DFT results

According to ωB97M-V/SMD//B3LYP-D4 with no outer waters, [CdCl₂(OH)(H₂O)₂]− in water (trigonal bipyramidal, singlet) has an intrinsic atomic orbital (IAO) charge of the Cd atom of 1.47 e, a mean partial charge per chlorine ligand in the intrinsic atomic orbital basis of -0.84 e, an IAO charge on the hydroxide ligand of -0.85 e, a mean IAO partial charge on the H₂O ligands of 0.03 e and an intrinsic atomic orbital (IAO) charge of the most positive hydrogen of 0.420 e.

According to ωB97M-V/SMD//B3LYP-D4 with no outer waters, aqueous [CdCl3(OH)]²⁻ (tetrahedral, singlet) has an intrinsic atomic orbital (IAO) charge of the Cd atom of 1.44 e, a mean partial charge per chlorine ligand in the intrinsic atomic orbital basis of -0.86 e, an IAO charge on the hydroxide ligand of -0.87 e and an intrinsic atomic orbital (IAO) charge of the most positive hydrogen of 0.363 e.

According to ωB97M-V/SMD//B3LYP-D4 with no outer waters, the water-solvated [Cd(NO₃)₂(H₂O)₄] complex (pentagonal bipyramidal, singlet, ligand bound by 3 O; ligand, in any protonation state: nitrate) has an intrinsic atomic orbital (IAO) charge of the Cd atom of 1.59 e, an average NO₃ ligand charge (IAO) of -0.89 e, a mean IAO partial charge on the H₂O ligands of 0.05 e and an intrinsic atomic orbital (IAO) charge of the most positive hydrogen of 0.433 e.

At the ωB97M-V/SMD//B3LYP-D4 with no outer waters level, aqueous-phase [Cd(C₂H₄NO₂)(H₂O)₄]+ (octahedral, singlet, ligand bound by 1 amine N and 1 carboxyl O; ligand, in any protonation state: glycinate) shows an intrinsic atomic orbital (IAO) charge of the Cd atom of 1.57 e, an intrinsic atomic orbital charge on the glycinate ligand of -0.80 e, a mean IAO partial charge on the H₂O ligands of 0.06 e and an intrinsic atomic orbital (IAO) charge of the most positive hydrogen of 0.432 e.